Calculated properties

With r²SCAN, we obtain for carbon substituting for oxygen near the interface of amorphous Al2O3 on amorphous InGaZn4O7 (1.9 Å into the amorphous InGaZn4O7 from interface 1) (remark: one site in one model; shallow levels aren't counted; includes a wider rearrangement of the stack) a stable charge state across the a-InGaZn4O7 band gap of 6 e.